{"formula": "monoclinic indium gallium phosphide InGa3P4", "sg": "Cm", "case": "(100) biaxial strain, ε = +1.2%", "xc": "HSE06@PBE", "calculated direct band gap [eV]": 1.839}
{"formula": "rutile GeO2", "case": "(001) biaxial strain, ε = -1%", "xc": "r²SCAN", "E_strain [meV/atom]": 2.588, "average in-plane stress (σxx + σyy)/2 (tensile > 0) [GPa]": -4.393}
{"formula": "tetragonal tin titanium oxide SnTiO4", "sg": "I41/amd", "xc": "GGA-PBEsol", "calculated energy gap [eV]": 2.7}
{"formula": "rhombohedral BiSSbTe2", "sg": "R3m", "case": "(0001) biaxial strain, ε = +1%", "xc": "PBE+D3(BJ)", "electron effective mass [m_e]": 0.20}
{"formula": "trigonal tantalum niobium molybdenum carbide TaNb3Mo2C3", "sg": "P3m1", "xc": "r²SCAN", "formation energy from the elements [eV/atom]": -0.5}
{"formula": "orthorhombic hafnium titanium boride HfTiB2", "sg": "Pmn21", "xc": "GGA-PBEsol", "average volume per atom [Å^3/atom]": 12}
{"formula": "orthorhombic GePd2Si", "sg": "Pmn21", "xc": "PET-OMat-S (machine-learned potential)", "formation energy from the elements [eV/atom]": -0.5}
{"formula": "trigonal hafnium molybdenum nitride HfMoN2", "sg": "P-3m1", "case": "P-3m1-ordered, unlike-pair fraction 8%", "xc": "GGA-PBEsol", "average volume per atom [Å^3/atom]": 11}
{"formula": "rhombohedral magnesium calcium oxide MgCaO2", "sg": "R-3m", "case": "(11-20) biaxial strain, ε = -2%", "xc": "GGA-PBEsol", "remark": "doubtful", "electron effective mass [m_e]": 0.67}
{"formula": "GaAlP2", "sg": "P3m1", "xc": "MACE-MPA-0 (machine-learned potential)", "K0 [GPa]": 87}
{"formula": "orthorhombic AgInSSe", "sg": "I212121", "xc": "GGA-PBE", "formation energy from the elements [eV/atom]": -0.4}
{"formula": "cubic intermetallic LiPt7", "sg": "Fm-3m", "xc": "GFN1-xTB (tight binding)", "K0 [GPa]": 177}
{"formula": "orthorhombic calcium hafnium oxide CaHf2O5", "sg": "Cmcm", "case": "(001) biaxial strain, ε = +1.5%", "xc": "LDA", "E_strain [meV/atom]": 5.916, "average in-plane stress (σxx + σyy)/2 (tensile > 0) [GPa]": 4.717}
{"formula": "monoclinic In8S3Se5", "sg": "Pm", "xc": "PET-OMat-S+D3(BJ) (machine-learned potential)", "frequency of the lowest Γ-point optical mode (negative values denote imaginary frequencies) [cm^-1]": 18.54}
{"formula": "rhombohedral strontium calcium fluoride SrCaF4", "sg": "R-3m", "xc": "HSE06@PBE", "calculated energy gap [eV]": 9.1}
{"formula": "Ga2S2Te", "sg": "I41md", "xc": "GGA-PBEsol", "remark": "without LO-TO splitting", "highest-frequency Γ mode without LO–TO splitting [cm^-1]": 386}
{"formula": "cubic Lu4N3P", "sg": "Pm-3m", "xc": "PBE0", "calculated energy gap [eV]": 0.6}
{"formula": "Li6Cl5I", "sg": "Cmmm", "xc": "GGA-PBEsol", "D_calc [g/cc]": 2.627, "mean nearest-neighbour distance [Å]": 2.520, "lattice parameter a [Å]": 5.295, "length of lattice vector b [Å]": 15.63, "lattice parameter c [Å]": 5.282, "avg. NN distance at the Li site (6 neighbors) [Å]": 2.633}
{"formula": "tetragonal intermetallic Ni2Ag3Al3", "sg": "P4mm", "xc": "GGA-PBE", "N(E) within ~0.2 eV of EF [states/eV per atom]": 0.367}
{"formula": "orthorhombic niobium titanium silicide NbTi3Si4", "sg": "Pmmm", "xc": "SevenNet-l3i5 (machine-learned potential)", "formation energy from the elements [eV/atom]": -0.5}
{"formula": "tetragonal lead hafnium tin oxide Pb2HfSnO6", "sg": "I4mm", "xc": "GGA-PBEsol", "average volume per atom [Å^3/atom]": 14}
{"formula": "cubic intermetallic FeCoPt2", "sg": "Fm-3m", "xc": "r²SCAN", "remark": "not the ground state", "magnetic moment [μB/atom]": 1.5}
{"formula": "NiAs-type BiNi", "sg": "P63/mmc", "case": "+1% uniaxial strain parallel to [0001]", "xc": "r²SCAN", "lattice parameter a [Å]": 4.107, "lattice parameter c [Å]": 5.284, "D_calc [g/cc]": 11.52, "mean nearest-neighbour distance [Å]": 2.678, "minimum first-shell distance around Ni [Å]": 2.642, "longest Ni–neighbour distance in the first coordination sphere [Å]": 2.714, "experimental value": "unstrained BiNi (NiAs type, P63/mmc): a = 4.07, c = 5.36 Å (composition may deviate from nominal)"}
{"formula": "rhombohedral manganese iron cobalt silicide MnFeCo6Si8", "sg": "R3", "xc": "GGA-PBEsol", "formation energy from the elements [eV/atom]": -0.7}